First-principles data

| Formula | Space group | Case | Method | Volume [Å³ per atom] |
|---|---|---|---|---|
| In₂Ni₃S₂ shandite | - | [0001] axis strained uniaxially by +3% | DFT (PBE) | 16.9 |
| O₆PbSrTi₂ | Amm2 | - | DFT (PBEsol) | 12.1 |
| CdMg₂O₄Zn | P3m1 | -2% equibiaxial strain in (112̄0) | PET-OMat-S (machine-learned potential) | 13.2 |
| AlGa₄InP₆ | Cm | +1.5% equibiaxial strain in (100) | PET-OMAD-S (machine-learned potential) | 21.4 |
| InCu7O4 | C2/m | -3% biaxial strain in the (001) plane | r2SCAN meta-GGA | 14.0 |
| Bi₂S₃Sb₂Se₃ | R3m | P = 2 GPa | PET-OMat-S+D3(BJ) (machine-learned potential) | 24.8 |
| FeMnO₆Sr₂ | Fm3̄m | - | DFT (PBE) | 11.6 |
| Al₃RhRu₅Ti₃ | P4mm | [100] axis strained uniaxially by +3% | DFT (PBE) | 14.3 |
| O₄TiZr | Cmmm | -2.4% equibiaxial strain in (100) | SevenNet-0+D3(BJ) (machine-learned potential) | 11.4 |
| CuZnO2 | P3m1 | - | DFT (PBE) | 12.0 |
| CoMnNi₅Pt | Pmmm | -1.5% equibiaxial strain in (001) | DFT (PBE) | 11.6 |
| Sn2S3Se | P21/m | -1.5% biaxial strain in the (001) plane | PET-OMat-S+D3(BJ) (machine-learned potential) | 23.2 |